{"compound": "HgZnSeTe", "space_group": "R3m", "method": "DFT-LDA", "remark": "doubtful: it includes the strain energy of another functional's geometry", "enthalpy of formation [eV/atom]": -0.29}
{"compound": "rhombohedral Th2Co17", "method": "r2SCAN meta-GGA", "remark": "doubtful: it includes the strain energy of another functional's geometry", "enthalpy of formation [eV/atom]": -0.07}
{"compound": "Cu2SSe", "space_group": "P3m1", "method": "r2SCAN+D4", "remark": "doubtful: it includes the strain energy of another functional's geometry", "enthalpy of formation [eV/atom]": -0.23}
{"compound": "In3N2P", "space_group": "P3m1", "method": "PET-OMat-S (machine-learned potential)", "enthalpy of formation [eV/atom]": 0.09}
{"compound": "SnCdGe2N4", "space_group": "Cm", "method": "PET-MAD-S 1.6 (machine-learned potential)", "enthalpy of formation [eV/atom]": 0.09}
{"compound": "Ga2AlBN4", "space_group": "Pm", "method": "MACE-MPA-0 (machine-learned potential)", "enthalpy of formation [eV/atom]": -0.72}
{"compound": "ScTaMo2", "space_group": "P2/m", "method": "revTPSS", "remark": "doubtful: it includes the strain energy of another functional's geometry", "enthalpy of formation [eV/atom]": 0.12}
{"compound": "Ho5Co18Ni3B4", "space_group": "P6/mmm", "method": "DFT (PBE)", "enthalpy of formation [eV/atom]": -0.29}
{"compound": "Cs2PbSnI6", "space_group": "P4/mmm", "method": "PET-MAD-S 1.6 (machine-learned potential)", "enthalpy of formation [eV/atom]": -1.26}
{"compound": "InB4N5", "space_group": "R3m", "method": "SevenNet-0 (machine-learned potential)", "remark": "doubtful: it relaxed to a cell whose proportions differ from the given one's by over 8%", "enthalpy of formation [eV/atom]": -0.53}
{"compound": "Ca2GaSn", "space_group": "Amm2", "method": "r2SCAN meta-GGA", "remark": "doubtful: it includes the strain energy of another functional's geometry", "enthalpy of formation [eV/atom]": -0.66}
{"compound": "Ni2Ge", "space_group": "P63/mmc", "method": "DFT (PBEsol)", "enthalpy of formation [eV/atom]": -0.34, "expt.": "Ni2Ge (Pnma): formation enthalpy -110.1 kJ/mol"}